Calculated properties

Calculations on a neutral Pt vacancy (12-fold site) in CoPt4Ni3Si4 (Pm) (24-atom cell) with r2SCAN meta-GGA yield an average outward movement of the atoms coordinating the defect site of -0.104 Å and a largest displacement of a host atom of 0.190 Å. With r2SCAN meta-GGA, we obtain for a neutral gallium-on-aluminum antisite in La5Ga4Al (P4/mmm) (40-atom cell) an average outward movement of the atoms coordinating the defect site of -0.024 Å and a largest displacement of a host atom of 0.043 Å. Calculations on a neutral vacant aluminum site (site 1 of 4) in Ga3Al4P6As (Cm) (28-atom cell) with r2SCAN meta-GGA yield an average outward movement of the atoms coordinating the defect site of 0.008 Å and a largest displacement of a host atom of 0.075 Å. Calculations on a neutral vacant calcium site in CaPt3P (C2/m) (30-atom cell) with r2SCAN meta-GGA yield an average outward movement of the atoms coordinating the defect site of -0.029 Å and a largest displacement of a host atom of 0.151 Å. Calculations on a neutral vacant platinum site (site 1 of 4) in TaPt9Ga2 (P4/mmm) (24-atom cell) with r2SCAN meta-GGA yield an average outward movement of the atoms coordinating the defect site of -0.047 Å and a largest displacement of a host atom of 0.074 Å. Calculations on a neutral silver-on-gold antisite (next to 8 Ag and 4 Au) in Au3Ag2 (P4/m) (30-atom cell) with r2SCAN meta-GGA yield an average outward movement of the atoms coordinating the defect site of -0.002 Å and a largest displacement of a host atom of 0.012 Å. With r2SCAN meta-GGA, we obtain for a neutral Pd-on-Ti antisite in TiPd5Si (P4/mmm) (28-atom cell) an average outward movement of the atoms coordinating the defect site of 0.027 Å and a largest displacement of a host atom of 0.053 Å. Calculations on a neutral vacant aluminum site (site 1 of 2) in Al2TaNbO8 (Cm) (36-atom cell) with HSE06 hybrid DFT yield an average outward movement of the atoms coordinating the defect site of 0.150 Å and a largest displacement of a host atom of 0.287 Å. Calculations on a neutral Si-on-Ge antisite (site 1 of 3) in Ge5Si3 (P-4m2) (32-atom cell) with r2SCAN meta-GGA yield an average outward movement of the atoms coordinating the defect site of -0.036 Å and a largest displacement of a host atom of 0.037 Å. With r2SCAN meta-GGA, we obtain for a neutral vacant gold site in Ca2AuO2Br (R-3m) (24-atom cell) an average outward movement of the atoms coordinating the defect site of 0.072 Å and a largest displacement of a host atom of 0.072 Å. With r2SCAN meta-GGA, we obtain for a neutral Se vacancy (site 2 of 2) in La6PtSe3S2 (P-1) (36-atom cell) an average outward movement of the atoms coordinating the defect site of -0.001 Å and a largest displacement of a host atom of 0.031 Å. Calculations on a neutral germanium-on-copper antisite (5-fold site) in La2PdCu3Ge4 (P-4m2) (30-atom cell) with r2SCAN meta-GGA yield an average outward movement of the atoms coordinating the defect site of 0.117 Å and a largest displacement of a host atom of 0.202 Å. With r2SCAN meta-GGA, we obtain for a neutral vacant cadmium site (site 4 of 5) in Cd5ZnS4Te2 (P3m1) (36-atom cell) an average outward movement of the atoms coordinating the defect site of -0.361 Å and a largest displacement of a host atom of 0.376 Å. With r2SCAN meta-GGA, we obtain for a neutral Na vacancy (site 1 of 2) in Na2ScCrSe4 (P2/m) (32-atom cell) an average outward movement of the atoms coordinating the defect site of 0.018 Å and a largest displacement of a host atom of 0.084 Å. Calculations on a neutral V vacancy (site 2 of 2) in V2NbMoTe8 (Pmm2) (24-atom cell) with r2SCAN+rVV10 yield an average outward movement of the atoms coordinating the defect site of 0.006 Å and a largest displacement of a host atom of 0.098 Å. With r2SCAN+rVV10, we obtain for a neutral vacant niobium site (site 2 of 2) in Nb2WMoSe8 (P3m1) (36-atom cell) an average outward movement of the atoms coordinating the defect site of -0.046 Å and a largest displacement of a host atom of 0.064 Å. With r2SCAN meta-GGA, we obtain for a neutral indium-on-antimony antisite (site 2 of 4) in In5AsSb4 (Cm) (30-atom cell) an average outward movement of the atoms coordinating the defect site of -0.036 Å and a largest displacement of a host atom of 0.080 Å. Calculations on a neutral vacant palladium site (next to 10 Ag and 2 Pd) in Pd3Ag5 (Cmmm) (32-atom cell) with r2SCAN meta-GGA yield an average outward movement of the atoms coordinating the defect site of -0.023 Å and a largest displacement of a host atom of 0.051 Å. With r2SCAN meta-GGA, we obtain for a neutral vacant tungsten site (next to 3 C and 3 N) in TiWCN (P3) (36-atom cell) (remark: doubtful: the cells may differ in a second way, such as a distortion that only some of them made, so their differences needn't come from the stated change) an average outward movement of the atoms coordinating the defect site of 0.191 Å and a largest displacement of a host atom of 0.313 Å. Calculations on a neutral Se vacancy (site 3 of 4) in Hf3Zr2S6Se4 (P3m1) (45-atom cell) with r2SCAN+D3(BJ) yield an average outward movement of the atoms coordinating the defect site of 0.335 Å and a largest displacement of a host atom of 0.358 Å. Calculations on a neutral palladium-on-cobalt antisite in CaCoPdGe2 (I-4m2) (25-atom cell) with r2SCAN meta-GGA yield an average outward movement of the atoms coordinating the defect site of 0.144 Å and a largest displacement of a host atom of 0.149 Å. Calculations on a neutral vacant gold site (site 4 of 4) in Ba2Au5Ge3 (P-4m2) (30-atom cell) with r2SCAN meta-GGA yield an average outward movement of the atoms coordinating the defect site of -0.251 Å and a largest displacement of a host atom of 0.356 Å. With HSE06 hybrid DFT, we obtain for a neutral vacant sulfur site (next to 4 Zn) in MgZn5S3Se3 (Cm) (36-atom cell) an average outward movement of the atoms coordinating the defect site of -0.067 Å and a largest displacement of a host atom of 0.661 Å. Calculations on a neutral vacant magnesium site in Mg6Bi2N (Fm-3m) (36-atom cell) with r2SCAN meta-GGA yield an average outward movement of the atoms coordinating the defect site of 0.288 Å and a largest displacement of a host atom of 0.288 Å. Calculations on a neutral N vacancy (site 2 of 3) in Ti5NbC3N3 (P3m1) (48-atom cell) with r2SCAN meta-GGA yield an average outward movement of the atoms coordinating the defect site of 0.029 Å and a largest displacement of a host atom of 0.056 Å. With r2SCAN meta-GGA, we obtain for a neutral vacant titanium site in TiWSi (Pnma) (24-atom cell) an average outward movement of the atoms coordinating the defect site of -0.023 Å and a largest displacement of a host atom of 0.142 Å. Calculations on a neutral vacant magnesium site in MgTi2C (P6_3/mmc) (32-atom cell) with r2SCAN meta-GGA yield an average outward movement of the atoms coordinating the defect site of 0.013 Å and a largest displacement of a host atom of 0.034 Å. With r2SCAN meta-GGA, we obtain for a neutral Al-on-In antisite (5-fold site) in In3AlO6 (P-6m2) (30-atom cell) an average outward movement of the atoms coordinating the defect site of -0.169 Å and a largest displacement of a host atom of 0.199 Å. With r2SCAN meta-GGA, we obtain for a neutral Cu-on-S antisite in Cu2ZrSSeTe (P-1) (24-atom cell) an average outward movement of the atoms coordinating the defect site of -0.005 Å and a largest displacement of a host atom of 0.124 Å. With r2SCAN meta-GGA, we obtain for a neutral vacant tin site (site 1 of 3) in Sr2Pd3InSn4 (P-4m2) (30-atom cell) an average outward movement of the atoms coordinating the defect site of 0.012 Å and a largest displacement of a host atom of 0.137 Å. Calculations on a neutral tellurium-on-selenium antisite (3-fold site) in Ge8SSe2Te5 (Pm) (32-atom cell) with HSE06 hybrid DFT yield an average outward movement of the atoms coordinating the defect site of 0.099 Å and a largest displacement of a host atom of 0.105 Å. Calculations on a neutral aluminum-on-indium antisite in InAl3As4 (P3m1) (32-atom cell) with r2SCAN meta-GGA yield an average outward movement of the atoms coordinating the defect site of -0.129 Å and a largest displacement of a host atom of 0.154 Å.